DFT results

PET-OMat-S (machine-learned potential) gives Sc3Na2RbSe6 [No. 8] an isotropic shear modulus μ (Hill approximation) of 20.43 GPa, a VRH Young's modulus of 52.38 GPa, a Voigt-Reuss-Hill Poisson ratio ν_VRH of 0.282, a longitudinal wave speed cL in a polycrystal of 4.096 km/s, a S-wave velocity of the polycrystalline material of 2.257 km/s and an elastic-constant Debye temperature TD of 254.3 K.

BEEF-vdW predicts that K2RbP [No. 225] has an isotropic shear modulus μ (Hill approximation) of 6.94 GPa, a VRH Young's modulus of 17.88 GPa, a single-crystal elastic constant C11 of 19.56 GPa, a single-crystal elastic constant C12 of 11.31 GPa and a single-crystal elastic constant C44 of 9.84 GPa.

SevenNet-0 (machine-learned potential) gives Zr3NbGa2N2 [P3m1] an isotropic shear modulus μ (Hill approximation) of 44.17 GPa, a VRH Young's modulus of 120.6 GPa, a single-crystal elastic constant C11 of 195.0 GPa, a single-crystal elastic constant C12 of 108.8 GPa, a single-crystal elastic constant C13 of 132.2 GPa and a single-crystal elastic constant C33 of 210.5 GPa.

PET-OMAD-S (machine-learned potential) gives ZnAgMg [No. 107] an isotropic shear modulus μ (Hill approximation) of 21.17 GPa, a VRH Young's modulus of 57.87 GPa, a single-crystal elastic constant C11 of 79.85 GPa, a single-crystal elastic constant C12 of 77.64 GPa, a single-crystal elastic constant C13 of 60.29 GPa and a single-crystal elastic constant C33 of 96.20 GPa.

MACE-MPA-0 (machine-learned potential) gives ZnMnLa6N2 [No. 139] an isotropic shear modulus μ (Hill approximation) of 23.93 GPa, a VRH Young's modulus of 62.23 GPa, an ω_max(Γ) of the simulation cell of 284.1 cm^-1, a Voigt-Reuss-Hill Poisson ratio ν_VRH of 0.300, a longitudinal wave speed cL in a polycrystal of 3.562 km/s and a S-wave velocity of the polycrystalline material of 1.904 km/s.

DFT-LDA gives ordered ScSb0.75As0.25 [No. 221] an isotropic shear modulus μ (Hill approximation) of 43.50 GPa, a VRH Young's modulus of 110.7 GPa, an ω_max(Γ) of the simulation cell of 251.9 cm^-1, an enthalpy of mixing ΔH_mix from the Fm-3m end members ScSb and ScAs of 44.65 meV atom⁻¹, a Voigt-Reuss-Hill Poisson ratio ν_VRH of 0.273 and a longitudinal wave speed cL in a polycrystal of 4.940 km/s.

PET-OMAD-S (machine-learned potential) predicts that Al4Ti [No. 139] has an isotropic shear modulus μ (Hill approximation) of 37.93 GPa, a VRH Young's modulus of 98.90 GPa, a single-crystal elastic constant C11 of 154.7 GPa, a single-crystal elastic constant C12 of 47.39 GPa, a single-crystal elastic constant C13 of 51.84 GPa and a single-crystal elastic constant C33 of 144.2 GPa.

PET-OMAD-S (machine-learned potential) predicts that HgCa2NP [No. 123] has an isotropic shear modulus μ (Hill approximation) of 43.92 GPa, a VRH Young's modulus of 109.7 GPa, a single-crystal elastic constant C11 of 138.1 GPa, a single-crystal elastic constant C12 of 23.67 GPa, a single-crystal elastic constant C13 of 45.56 GPa and a single-crystal elastic constant C33 of 154.7 GPa.

PET-OMAD-S (machine-learned potential) gives CdCu2SiS2Te2 [No. 42] an isotropic shear modulus μ (Hill approximation) of 24.70 GPa, a VRH Young's modulus of 65.60 GPa, a Voigt-Reuss-Hill Poisson ratio ν_VRH of 0.328, a longitudinal wave speed cL in a polycrystal of 4.242 km/s, a S-wave velocity of the polycrystalline material of 2.146 km/s and an elastic-constant Debye temperature TD of 252.9 K.

DFT (PBEsol) predicts that CaMg5N4 [C2] has an isotropic shear modulus μ (Hill approximation) of 63.61 GPa, a VRH Young's modulus of 159.0 GPa, an ω_max(Γ) of the simulation cell of 563.9 cm^-1, an enthalpy of mixing ΔH_mix from the R-3c end members Ca3N2 and Mg3N2 of 21.15 meV atom⁻¹, a Voigt-Reuss-Hill Poisson ratio ν_VRH of 0.250 and a longitudinal wave speed cL in a polycrystal of 8.250 km/s.

PET-OMAD-S+D3(BJ) (machine-learned potential) gives HfSe2Cl2 [No. 2] an isotropic shear modulus μ (Hill approximation) of 19.41 GPa, a VRH Young's modulus of 48.43 GPa and a Voigt-Reuss-Hill Poisson ratio ν_VRH of 0.248.

DFT (r2SCAN) gives SnIn2Te [No. 122] an isotropic shear modulus μ (Hill approximation) of 16.92 GPa, a VRH Young's modulus of 43.93 GPa, a single-crystal elastic constant C11 of 50.17 GPa, a single-crystal elastic constant C12 of 30.00 GPa, a single-crystal elastic constant C13 of 28.46 GPa and a single-crystal elastic constant C33 of 52.69 GPa.

PET-OMat-S (machine-learned potential) gives SrCa2Zr3N6 [C2/m] an isotropic shear modulus μ (Hill approximation) of 112.8 GPa, a VRH Young's modulus of 273.7 GPa, an ω_max(Γ) of the simulation cell of 587.2 cm^-1, an enthalpy of mixing ΔH_mix from the R-3m end members CaZrN2 and SrZrN2 of 12.47 meV atom⁻¹, a Voigt-Reuss-Hill Poisson ratio ν_VRH of 0.213 and a longitudinal wave speed cL in a polycrystal of 7.692 km/s.

PET-MAD-S 1.6 (machine-learned potential) gives InBaAs [No. 156] an isotropic shear modulus μ (Hill approximation) of 22.36 GPa, a VRH Young's modulus of 56.05 GPa, a single-crystal elastic constant C11 of 69.33 GPa, a single-crystal elastic constant C12 of 19.89 GPa, a single-crystal elastic constant C13 of 26.87 GPa and a single-crystal elastic constant C33 of 55.32 GPa.

PET-OMAD-S (machine-learned potential) predicts that Ge4P5N3 [R3] has an isotropic shear modulus μ (Hill approximation) of 42.48 GPa, a VRH Young's modulus of 110.6 GPa, an ω_max(Γ) of the simulation cell of 731.9 cm^-1, a Voigt-Reuss-Hill Poisson ratio ν_VRH of 0.302, a longitudinal wave speed cL in a polycrystal of 5.572 km/s and a S-wave velocity of the polycrystalline material of 2.969 km/s.

PET-MAD-S 1.6+D3(BJ) (machine-learned potential) predicts that Sc3Se2SF3 [R32] has an isotropic shear modulus μ (Hill approximation) of 45.34 GPa, a VRH Young's modulus of 119.6 GPa, a single-crystal elastic constant C11 of 195.0 GPa, a single-crystal elastic constant C12 of 126.7 GPa, a single-crystal elastic constant C13 of 44.76 GPa and a single-crystal elastic constant C33 of 186.6 GPa.

PET-OMAD-S (machine-learned potential) gives TiW3 [No. 123] an isotropic shear modulus μ (Hill approximation) of 74.03 GPa, a VRH Young's modulus of 201.4 GPa, a single-crystal elastic constant C11 of 339.3 GPa, a single-crystal elastic constant C12 of 186.9 GPa, a single-crystal elastic constant C13 of 192.3 GPa and a single-crystal elastic constant C33 of 346.1 GPa.

DFT (PBEsol) gives AgMoFr2I6 [No. 225] an isotropic shear modulus μ (Hill approximation) of 9.86 GPa, a VRH Young's modulus of 26.24 GPa, a single-crystal elastic constant C11 of 39.58 GPa, a single-crystal elastic constant C12 of 19.03 GPa, a single-crystal elastic constant C44 of 9.59 GPa and a maximum atom-resolved spin moment of 2.371 μ_B.

PET-OMAD-S (machine-learned potential) predicts that In2Al2PBi3 [No. 160] has an isotropic shear modulus μ (Hill approximation) of 15.06 GPa, a VRH Young's modulus of 40.35 GPa, a single-crystal elastic constant C11 of 59.59 GPa, a single-crystal elastic constant C12 of 30.75 GPa, a single-crystal elastic constant C13 of 30.06 GPa and a single-crystal elastic constant C33 of 79.34 GPa.

rVV10 gives KPN2 [No. 227] an isotropic shear modulus μ (Hill approximation) of 103.1 GPa, a VRH Young's modulus of 256.9 GPa, a single-crystal elastic constant C11 of 246.2 GPa, a single-crystal elastic constant C12 of 129.1 GPa and a single-crystal elastic constant C44 of 150.6 GPa.

MACE-MPA-0 (machine-learned potential) gives Ge4C [No. 160] an isotropic shear modulus μ (Hill approximation) of 30.01 GPa, a VRH Young's modulus of 80.57 GPa, a single-crystal elastic constant C11 of 121.8 GPa, a single-crystal elastic constant C12 of 65.10 GPa, a single-crystal elastic constant C13 of 58.70 GPa and a single-crystal elastic constant C33 of 163.0 GPa.

PET-OMAD-S (machine-learned potential) gives ordered WSi0.75Ge1.25 [No. 44] an isotropic shear modulus μ (Hill approximation) of 149.1 GPa, a VRH Young's modulus of 357.0 GPa, an ω_max(Γ) of the simulation cell of 353.9 cm^-1, an enthalpy of mixing ΔH_mix from the I4/mmm end members WSi2 and WGe2 of 18.89 meV atom⁻¹, a Voigt-Reuss-Hill Poisson ratio ν_VRH of 0.197 and a longitudinal wave speed cL in a polycrystal of 5.883 km/s.

MACE-MPA-0 (machine-learned potential) predicts that CoAu7 [No. 225] (remark: not the ground state) has an isotropic shear modulus μ (Hill approximation) of 24.33 GPa, a VRH Young's modulus of 68.86 GPa, a single-crystal elastic constant C11 of 157.0 GPa, a single-crystal elastic constant C12 of 124.8 GPa, a single-crystal elastic constant C44 of 32.06 GPa and a Voigt-Reuss-Hill Poisson ratio ν_VRH of 0.415.

PET-OMAD-S (machine-learned potential) predicts that CdAlBiSe [R3m] has an isotropic shear modulus μ (Hill approximation) of 17.18 GPa, a VRH Young's modulus of 45.66 GPa, a single-crystal elastic constant C11 of 71.79 GPa, a single-crystal elastic constant C12 of 33.84 GPa, a single-crystal elastic constant C13 of 27.47 GPa and a single-crystal elastic constant C33 of 78.09 GPa.

PET-OMAD-S (machine-learned potential) predicts that ordered AlP0.2As0.8 [No. 119] has an isotropic shear modulus μ (Hill approximation) of 37.06 GPa, a VRH Young's modulus of 94.55 GPa, a single-crystal elastic constant C11 of 127.5 GPa, a single-crystal elastic constant C12 of 29.48 GPa, a single-crystal elastic constant C13 of 53.80 GPa and a single-crystal elastic constant C33 of 103.0 GPa.

DFT (PBEsol) predicts that Al3AuCa3Si2 [No. 189] has an isotropic shear modulus μ (Hill approximation) of 59.15 GPa, a VRH Young's modulus of 140.0 GPa, a single-crystal elastic constant C11 of 139.3 GPa, a single-crystal elastic constant C12 of 35.90 GPa, a single-crystal elastic constant C13 of 40.19 GPa and a single-crystal elastic constant C33 of 153.4 GPa.

DFT (PBEsol) gives VTa3Zn6O16 [No. 8] an isotropic shear modulus μ (Hill approximation) of 41.13 GPa, a VRH Young's modulus of 110.2 GPa, an ω_max(Γ) of the simulation cell of 859.1 cm^-1, an enthalpy of mixing ΔH_mix from the Cmce end members Zn3V2O8 and Zn3Ta2O8 of -0.302 meV atom⁻¹, a Voigt-Reuss-Hill Poisson ratio ν_VRH of 0.340 and a longitudinal wave speed cL in a polycrystal of 5.027 km/s.

DFT (PBEsol) predicts that LuH2S2Cl [No. 11] has an isotropic shear modulus μ (Hill approximation) of 9.76 GPa, a VRH Young's modulus of 25.86 GPa, a Voigt-Reuss-Hill Poisson ratio ν_VRH of 0.325, a longitudinal wave speed cL in a polycrystal of 2.906 km/s and a S-wave velocity of the polycrystalline material of 1.479 km/s.

PET-OMat-S+D3(BJ) (machine-learned potential) predicts that Zn7MgS5Se3 [No. 156] has an isotropic shear modulus μ (Hill approximation) of 28.26 GPa, a VRH Young's modulus of 74.49 GPa, a single-crystal elastic constant C11 of 109.0 GPa, a single-crystal elastic constant C12 of 51.95 GPa, a single-crystal elastic constant C13 of 41.12 GPa and a single-crystal elastic constant C33 of 127.6 GPa.

PET-OMAD-S (machine-learned potential) gives Hg3S2Se [No. 31] an isotropic shear modulus μ (Hill approximation) of 13.77 GPa, a VRH Young's modulus of 38.11 GPa, a Voigt-Reuss-Hill Poisson ratio ν_VRH of 0.383, a longitudinal wave speed cL in a polycrystal of 3.056 km/s, a S-wave velocity of the polycrystalline material of 1.329 km/s and an elastic-constant Debye temperature TD of 150.0 K.

PET-MAD-S 1.6 (machine-learned potential) predicts that MgSr2P2 [No. 36] has an isotropic shear modulus μ (Hill approximation) of 30.20 GPa, a VRH Young's modulus of 73.95 GPa, a Voigt-Reuss-Hill Poisson ratio ν_VRH of 0.224, a longitudinal wave speed cL in a polycrystal of 5.136 km/s, a S-wave velocity of the polycrystalline material of 3.061 km/s and an elastic-constant Debye temperature TD of 336.5 K.

PET-OMAD-S+D3(BJ) (machine-learned potential) gives CaSr2BaTe4 [No. 10] an isotropic shear modulus μ (Hill approximation) of 22.83 GPa, a VRH Young's modulus of 57.35 GPa, a Voigt-Reuss-Hill Poisson ratio ν_VRH of 0.256, a longitudinal wave speed cL in a polycrystal of 3.669 km/s, a S-wave velocity of the polycrystalline material of 2.101 km/s and an elastic-constant Debye temperature TD of 213.2 K.